Simulation summary

crystal; case; theory; remark; result
amorphous InGaZnO₄ capped with amorphous SiO₂ (model no. 2); "O atom (bonded to 1 Zn at 1.86 Å and 2 Ga at 1.87 to 1.89 Å; 1.8 Å into the amorphous InGaZnO4 from the interface) in a stack"; PBEsol ΔSCF on HSE06 geometries; "atoms' shifts narrowly missed their lab check; one small model of the interface"; "O 1s core-electron binding energy shift (ΔCEBE), with the a-InGaZnO₄ interior average set to zero 0.67 eV; initial-state (IS) term of the O 1s core-level shift (CLS) with the mean line inside the amorphous InGaZnO₄ taken as zero 0.33 eV; electronic relaxation contribution to the O 1s BE shift from the average over interior oxygen atoms of the amorphous InGaZnO₄ 0.34 eV"
amorphous InGaZnO_x (In/Ga/Zn molar ratio 5/1/6); "Zn atom (bonded to 4 O; to 5 O without the defect; 2.59 Å from the defect) at an O vacancy holding one H (charge +1; as H on metal; the missing O was bonded to 2 In and 2 Zn; nearest metals Zn at 2.2 Å, In at 2.2 Å, Zn at 2.6 Å, Zn at 2.6 Å and In at 2.7 Å)"; LAK on r2SCAN geometries; "such values missed their lab check; a learned potential made the glass"; zinc-67 quadrupolar coupling C_Q 34.8 MHz
uncovered (110) face of molybdenum; "C atom (bonded to 3 H and N; 5.1 Å above the adsorbate-free surface's top heavy atom; one of 4 alike) of intact adsorbed Sn(NMe2)4, at a coverage of 0.89/nm²"; r2SCAN ΔSCF on r2SCAN+rVV10 geometries; "its lab check passed, but had no case like this; at best metastable, as a reacted form is lower; the hole is probably overscreened in this small cell; a charge-transfer final state, so the main line may lie higher"; EB(C 1s) (EF = 0, calibrated to one experimental line) 285.64 eV
the reaction C2H6* → 2 CH3* on Ru(10-15); -; harmonic transition-state theory on r2SCAN+rVV10//rev-vdW-DF2; the same calculation in rev-vdW-DF2 missed its lab check on barriers; "log10 k_fwd (s⁻¹) at 200 °C -2.4; log10 k_fwd (s⁻¹) at 300 °C 0.2; log10 k_fwd (s⁻¹) at 400 °C 2.1; 300 °C reverse rate constant per site at unit coverages, log10(k/s⁻¹) -6.3; base-10 logarithm of the reactive sticking coefficient at 300 °C -8.8"